Calculated properties

At the ωB97X-D3(BJ) level, gaseous GeMeI3⁺ (doublet, rearranged, cation of: triiodo(methyl)germane) shows a vibrational zero-point energy of 1.074 eV, a lowest vibrational frequency in the harmonic approximation of 60 cm-1 and a highest harmonic vibrational frequency of 3194 cm-1.
According to r²SCAN ΔSCF on r²SCAN+rVV10 geometries, an O atom (bonded to O, and to Ru of the surface; one of 2 alike) of intact adsorbed O2 on bare RuAl(110) (coverage 1.00 per nm²) (remark: not checked against measurements; at best metastable, as a reacted form is lower) has an O 1s BE shift from O with 2 bonded H neighbors in H2O vapor (WF of the adsorbate-free surface added) of -4.31 eV, an initial-state O 1s CLS vs O bonded to 2 H in H2O(g), after adding Φ of the adsorbate-free surface of 2.21 eV and a core-hole relaxation component of the oxygen 1s binding energy shift relative to O bonded to 2 H in an isolated H2O molecule, vacuum-aligned by adding the work function of the adsorbate-free slab of -6.52 eV.
At the HSE06 on r²SCAN geometries level, an In atom (bonded to 6 O at 2.07 to 2.53 Å) in a-In–Ga–Zn–O with cation ratio In:Ga:Zn = 2:3:1 (no defects, quench #1) (remark: such values missed their lab check, which had only other elements; a learned potential made the glass) shows a ¹¹⁵In quadrupolar coupling constant C_Q of -193 MHz.
At the GGA-PBEsol level, wurtzite AlN with In on 16.7% of the cation sites and Gd on 16.7% of the cation sites (stress-free, one quasi-random Al32In8Gd8N48 cell, single domain) (remark: the same calculation in r2SCAN+rVV10 missed its lab check) shows a piezoelectric coefficient d33 of 9.5 pm/V, a piezoelectric coefficient d31 of -4.3 pm/V, a piezoelectric coefficient d15 of -5.9 pm/V and an effective thin-film piezoelectric constant d33,f, clamped in plane, along c of 5.94 pm/V.
According to HSE06 on r²SCAN geometries, an O atom (bonded to 2 In and 2 Zn; 3.92 Å from the defect) at interstitial H (charge +1; as a hydroxyl; nearest metals In at 2.5 Å, In at 2.6 Å, In at 2.9 Å, In at 3.2 Å and Zn at 3.2 Å) in amorphous In-Zn mixed oxide with a molar In-to-Zn ratio of 1:1 (remark: such values missed their lab check; a learned potential made the glass; includes a lasting rearrangement of the glass) has a ¹⁷O quadrupole coupling constant (C_Q) of 1.79 MHz.
According to HSE, HfO2 in the monoclinic P21/c phase with cation-site fractions of 6.25% La and 3.12% Ce and a compensating O-site vacancy fraction of 1.56% (zero external stress, random alloy modelled by one Hf29La2CeO63 SQS) (remark: not checked against measurements) has a shortest pseudocubic lattice parameter of 5.169 angstrom, a median of the three pseudocubic lattice parameters of 5.219 angstrom and a long-axis lattice parameter of the pseudocubic cell of 5.327 angstrom.
According to RPBE+D4, S substituting for Ti at the coincidence interface of C54 TiSi2(001) with two sheets of graphene (one solute atom per 0.59 nm², matched at 1:4 surface cells, rotated by 0.1°, graphene strained by -2.8% and -3.4%, with a the shortest axis and c the longest) (remark: not checked against measurements; an idealized interface, with no sites tried inside the graphene; the solute relaxes over 1 Å off that site) has an E_seg at the most stable segregation site, relative to a substitutional site in bulk TiSi2 (negative if bound) of -3.96 eV.
According to GGA-PBEsol, Al at the coincidence interface of Mo(110) with bcc Ta(110) (one solute atom per 0.63 nm², matched at 9:8 surface cells, rotated by 19.5°, Ta strained by 1.1% and 1.1%) (remark: the same calculation in r2SCAN missed its lab check; an idealized interface, with no sites tried inside the Ta; an atom of the conductor has entered the other material) has a Rice-Wang change in cleavage work per impurity atom (negative when embrittling), impurity left on the Mo side of the cleaved interface of -1.15 eV.
According to HSE06 (relaxed in HSE06), N on O's site in amorphous In-Ga-Zn oxide (In:Ga:Zn = 2:1:2) (at an O site originally bonded to Ga at 1.94 Å, Zn at 1.98 Å, Zn at 1.99 Å, In at 2.22 Å) (remark: a learned potential made the glass; not checked against measurements, and a related check on crystals missed; one site in one model; includes a lasting rearrangement of the glass) has an effective electron–electron correlation energy U of -0.42 eV.
According to LAK on r²SCAN geometries, a Ga atom (bonded to 4 O; 3.45 Å from the defect) at an O vacancy holding one H (charge +1; as H on metal; the missing O was bonded to 3 Ga; nearest metals Ga at 1.8 Å, Ga at 1.8 Å, Ga at 2.6 Å, Ga at 3.1 Å and Ga at 3.4 Å) in amorphous-phase Ga2O3 (remark: such values missed their lab check; a learned potential made the glass) has a C_Q(⁷¹Ga) of 15.5 MHz.
According to detailed balance with unit sticking on RPBE//rev-vdW-DF2, the N2H4/Mo(321) adsorption system (remark: the same calculation in rev-vdW-DF2 missed its lab check on binding energies) has a common logarithm of the desorption rate coefficient k_des in s⁻¹ at 200 °C of 5.5, a common logarithm of the desorption rate coefficient k_des in s⁻¹ at 300 °C of 7.5 and a common logarithm of the desorption rate coefficient k_des in s⁻¹ at 400 °C of 8.8.
According to PBEsol + defect scattering theory, vanadium on a lattice site in Cu (Fm-3m, cubic) (remark: the functionals differ widely) has a Δρ0/c in the dilute limit of 12.9 μΩ cm per at.%.
At the r²SCAN level, Ir5La (P6/mmm, hexagonal) (r2SCAN-relaxed structure) shows a Fermi velocity averaged over the Fermi surface of 4.36 ×10⁵ m/s.
At the RPBE on rescaled rev-vdW-DF2 geometries level, Al in place of one Si atom in the top plane of the Mo/Si-terminated tetragonal MoSi2(110) surface (remark: the same calculation in rev-vdW-DF2 missed its lab check on pure metals) shows a reaction energy ΔE for host + Al(s) → Al-substituted host + Si(s) of -0.22 eV and an energy of the impurity at this site relative to the same kind of site 4.5 Å deep (negative means more stable here) of -0.39 eV.
According to HSE06 on r²SCAN geometries, an In atom (bonded to 5 O at 2.06 to 2.31 Å) (the lower in coupling of 2 such) in amorphous InGaZnO4 generated with a cooling rate of 3 K/ps (no defects, quench #5) (remark: such values missed their lab check, which had only other elements; a learned potential made the glass) has a ¹¹⁵In quadrupolar coupling constant C_Q of 209 MHz.
At the transition-state theory on r²SCAN+rVV10 level, the reaction Ru(tmm)(CO)3 → Ru(tmm)(CO)2* + CO (Ru(tmm)(CO)3 = tricarbonyl(trimethylenemethane)ruthenium) at a full inhibitor layer of acetylacetone (enol) (bound by Hacac + OH* → C5H7O2* + H2O; 2.0 per nm²), less one molecule per cell, on a-TiO2 with a surface OH coverage of 4.1 per nm² (1.46 nm² surface unit cell, gas-phase pressure of 10 Pa) (remark: not checked against measurements; from a constrained structure, not a true saddle; one patch of a glass that a learned potential made; with estimated vibrations) shows a log10 of net reaction events per site per second at 150 °C, disregarding competing reactions of -15.0, a log10 of net reaction events per site per second at 250 °C, disregarding competing reactions of -12.3 and a log10 of net reaction events per site per second at 350 °C, disregarding competing reactions of -10.5.
At the r²SCAN+rVV10 level, zinc blende GaN with Zn on 6.25% of the cation sites and Mo on 2.08% of the cation sites (stress-free, one quasi-random Ga44Zn3MoN48 cell) shows a mean Bader charge on Ga atoms of 1.65 e, a mean Bader charge on Zn atoms of 1.10 e, a mean Bader charge on Mo atoms of 2.25 e and a mean Bader charge on N atoms of -1.63 e.
At the PBEsol on HSE06 geometries level, a carbon–silicon divacancy (Va_C–Va_Si) in 3C-SiC (3C polytype, charge -1, spin 1/2, about Cs symmetry, nucleus: Si with 4 C at 1.83 to 1.91 Å, 1.83 Å from the atom with the most spin, mean of 2 alike) shows a Voronoi spin population of the atom of 0.013 electrons.
According to ωB97X-D3(BJ), gaseous Mo(NtBu)2(OH)2⁺ (doublet, cation of: bis(tert-butylimido)dihydroxomolybdenum) has a vibrational zero-point energy of 7.602 eV.
At the rev-vdW-DF2//r²SCAN+rVV10 level, the reaction Ru(tmm)(CO)3 → Ru(tmm)(CO)2* + CO* (Ru(tmm)(CO)3 = tricarbonyl(trimethylenemethane)ruthenium) at a full inhibitor layer of hexanethiol (bound by HexSH → C6H13S* + ½ H2; 5.7 per nm²), less one molecule per cell, on clean ruthenium (0001) surface (1.57 nm² surface unit cell) (remark: not checked against measurements; the inhibitors move aside, over an unknown barrier; the top may be a constrained point on the way into the layer) shows an apparent barrier (transition state vs. separated reactants) of 0.95 eV and an inhibitor-induced shift in transition-state energy (inhibited minus uninhibited surface, each at its best site) of 4.28 eV.
According to ωB97M-V//ωB97X-D3(BJ), gaseous n-Si4H10 (name: tetrasilane) has a cation energy change on optimisation from the neutral molecule's geometry of -0.98 eV.
According to TASK on r²SCAN+rVV10 geometries, a shorted FeCAP made of (001)-oriented Pca21 Hf0.5Zr0.5O2 and W(110) electrodes (thickness 8 cation layers, ordered alloy, bcc-W strained to the film's in-plane lattice, single domain, abrupt interfaces, cubic fluorite as the polarization reference, top interface enriched by 1/6 O per outermost cation, polarization pointing down) (remark: not checked against measurements) has a change in electron barrier height at the top interface relative to the stoichiometric interface of 0.00 eV.
At the RPBE level, a Si substitutional on Al (Si_Al) in khatyrkite (Al2Cu) (remark: not checked against measurements) shows a lowest principal elastic dipole moment (positive sign: defect expands the lattice) of -2.5 eV, a middle principal value of the elastic dipole tensor Pij (positive = expands the crystal) of -1.7 eV and a highest principal component of the elastic dipole tensor, P_max (positive for expansion of the host) of 0.1 eV.
At the transition-state theory on r²SCAN+rVV10 level, the reaction C3H9Si* + H2O → C3H10OSi + H* at a full inhibitor layer of methoxytrimethylsilane (bound by SiMe3(OMe) + H* → SiC3H9* + CH4O; 2.5 per nm²) on a-HfO2 with a surface OH coverage of 6.7 per nm² (1.19 nm² surface unit cell, gas-phase pressure of 10 Pa) (remark: this method missed its lab check on layers' densities and losses; one patch of a glass that a learned potential made; with estimated vibrations) shows a log10 of the pre-exponential factor for the reaction from the adsorbed state in s⁻¹ at 250 °C of 12.4 and a common logarithm of the forward reaction rate coefficient (per second, from the adsorbed state) at 250 °C of -7.5.
At the r²SCAN level, Al (Fm-3m, cubic) (constant hydrostatic P = −2 GPa, tension ∥ [100], other σij relaxed, σ and ε referenced to the state under P alone) (remark: past the first instability in r2SCAN) shows a lowest vibrational frequency of a small supercell strained 20% in tension (rigid translations removed, imaginary shown as negative) of -1.29 THz, a lowest vibrational frequency of a small supercell strained 22.5% in tension (rigid translations removed, imaginary shown as negative) of -1.87 THz and a lowest vibrational frequency of a small supercell strained 25% in tension (rigid translations removed, imaginary shown as negative) of -2.26 THz.
At the harmonic transition-state theory on RPBE//rev-vdW-DF2 level, the dissociation of adsorbed AlHCl into adsorbed AlCl and H on Rh(111) shows a log10 of the reverse rate constant in s⁻¹ at 300 °C, per site at unit coverages of 12.7.
At the CCSD(T)//ωB97X-D3(BJ) level, the gas-phase dissociative ionization e⁻ + GeH(vinyl) → GeH + C2H3⁺ + 2 e⁻ (remark: not checked against measurements) shows a thermochemical threshold at 0 K of 11.78 eV.
According to r²SCAN, Sc substituting for Al at the coincidence interface of Al3Sc(111) with Ti-terminated TiN(111) (one antisite atom per 0.87 nm², 1:4 coincidence of surface cells, 0° rotation, TiN strained by -3.4% and -3.4%) (remark: not checked against measurements; an idealized interface, with no sites tried inside the TiN; the conductor would break within itself first) has a surface segregation energy E_seg^surf relative to the antisite in bulk Al3Sc, antisite on the Al3Sc fracture surface (negative if bound) of -0.68 eV.
At the PW6B95-D3(BJ)//ωB97X-D3(BJ) level, the reactant complex of the gas-phase abstraction Ru(chd)(CO)3 + H → Ru(cyclo[CH2CHCHCHCHCH])(CO)3 + H2 (doublet; chd: 1,3-cyclohexadiene) (remark: not checked against measurements) shows a H(298 K) − ΣH(free reactants, 298 K) of -88.3 kJ/mol.
At the HSE level, K on the Zn site in wurtzite ZnO (in its lowest form at each charge) (remark: not checked against measurements) shows a variation in defect formation energy with Fermi level at the top of the valence band, charge state -1, isotropic volume change of -1.5% of 167 meV, a variation in defect formation energy with Fermi level at the top of the valence band, charge state -1, isotropic volume change of +1.5% of -166 meV, a change in defect formation energy at -2% biaxial strain in the (001) plane for charge state -1, with the Fermi level at the VBM of 215 meV, a change in defect formation energy at +2% biaxial strain in the (001) plane for charge state -1, with the Fermi level at the VBM of -261 meV, a ΔE_form (-1% strain, uniaxial stress ∥ [100], q = -1, EF at VBM, most stable orientation) of 15 meV and a ΔE_form (+1% strain, uniaxial stress ∥ [100], q = -1, EF at VBM, most stable orientation) of -52 meV.
According to HSE06 (partly with r²SCAN force constants) + T-matrix and Boltzmann transport, a W substitutional on In (W_In) in bixbyite In2O3 (Ia-3, cubic) (1 × 10²⁰ cm⁻³ defects in the +3 charge state on C2 indium sites, excluding phonon scattering by free carriers) (remark: the same calculation in r2SCAN missed its lab check on dopants that give free carriers; the defect's scattering is probably a little low) has a 200 K lattice thermal conductivity of 15.3 W/mK, a 400 K lattice thermal conductivity of 7.72 W/mK and a 600 K lattice thermal conductivity of 5.48 W/mK.
According to GGA-PBEsol, zb-AlN:Zn,Ti with Zn on 25% and Ti on 25% of cation sites (zero external stress, random alloy modelled by one Al24Zn12Ti12N48 SQS) (remark: not checked against measurements) has a lattice parameter a of 4.471 angstrom.